Calculated properties

gaseous SiH2(PH3), name: dihydrido(phosphine)silicon; binary-encounter-Bethe (BEB) theory on G0W0 levels//ωB97X-D3(BJ) (remark: this method missed its lab check); total electron ionization (EI) cross-section maximum 10.4 Å²
gaseous ZrMeF2, name: difluoro(methyl)zirconium; binary-encounter-Bethe (BEB) theory on G0W0 levels//ωB97X-D3(BJ) (remark: not checked against measurements); total electron ionization (EI) cross-section maximum 10.3 Å²; electron energy at the ionization cross section maximum 84 eV
gaseous TaHCl3, name: trichlorohydridotantalum; binary-encounter-Bethe (BEB) theory on G0W0 levels//ωB97X-D3(BJ) (remark: not checked against measurements); total electron ionization (EI) cross-section maximum 15.4 Å²; electron energy at the ionization cross section maximum 68 eV